Simulation summary

compound, symmetry, functional, result, experiment
orthorhombic Tl2Ag2ICl3, Fmm2, r²SCAN+rVV10, theoretical band gap 2.02 eV, -
hexagonal Hg3ZnTe2Cl4, P63mc, HSE06, theoretical least direct gap 4.02 eV, -
tetragonal Th2N2Te, I4/mmm, r²SCAN+rVV10, density 9.42 g/cm³; energy above competing phases -360 meV/atom; cohesive energy 7.08 eV/atom, "density 9.44 g/cm³ (U2N2Sb type, X-ray density, X-ray diffraction)"
hexagonal BaGe3 (barium germanide), P63/mmc, r2SCAN, formation energy -0.39 eV/atom, -
L12 VPd3, -, PBE, magnetic moment 0.00 μB/atom, -
monoclinic NaCoGeO4, P21/m, r2SCAN, bulk modulus 103 GPa, -
orthorhombic Lu2ScCoC4 (lutetium scandium cobalt carbide), Immm, r2SCAN, bulk modulus 179 GPa, -
BaNbS3, Pma2, r2SCAN, formation energy -1.66 eV/atom, -
rhombohedral RbOsCl6 (rubidium osmium chloride), R-3, HSE06, largest atomic moment 1.73 μB; magnetisation 0.00 T; lead of parallel spins over the best other order -9 meV per magnetic atom, -
CdBrCl, P-3m1, HSEsol, formation energy -1.12 eV/atom, -
monoclinic TlAlTi2O6 (thallium aluminum titanium oxide), C2/m, r²SCAN+rVV10, shear modulus 40.1 GPa; Young's modulus 103 GPa, -
monoclinic RaSrSnO4 (radium strontium tin oxide), C2/m, r2SCAN, formation energy -2.54 eV/atom, -